Calculated properties

compound; symmetry; system; experiment; method; remark; electron affinity (EA) [eV]
quartz-type germanium dioxide (0001) surface; -; 11.5 Å slab; -; HSE06@PBE; -; 4.60
B2NP (11-20) surface; R3m, #160; 8.7 Å slab; -; PBE; -; 4.60
PbFCl-type zirconium oxysulfide (1 0 1) surface; -; 9.3 Å slab; -; PBE; -; 3.99
GaSb (gallium antimonide); -; (1 1 0) surface, 13.2 Å slab; electron affinity 4.06 eV (single crystal, (110) face, photoelectric threshold minus gap); HSE06; -; 3.89
AsGa2P (11-20) surface; P3m1, #156; 5.9 Å slab; -; HSE06@PBE; -; 4.29
2H-WSSe; P63mc; sheet, 1 layer; -; HSE06@PBE; doubtful; 3.66
In2GaSb3Te9; -; sheet; -; PBEsol; doubtful; 4.98
BiSbSeTe2; C2/m, #12; free-standing 2D crystal, number of layers: 1; -; LDA; -; 4.68
Sn2SSe; Pmc21; sheet, 2 layers; -; PBE0@PBE; doubtful; 3.06
MgV2O6 (magnesium metavanadate); C2/m, #12; (1 1 0) surface, 9.8 Å slab; -; LAK; -; 4.97
PtS2 (platinum disulfide); P-3m1, #164; free-standing 2D crystal, 2-layer slab; -; r2SCAN+rVV10; -; 4.84
AsBaFZn (1 0 0) surface; P4/nmm, #129; 6.3 Å slab; -; PBE; -; 2.82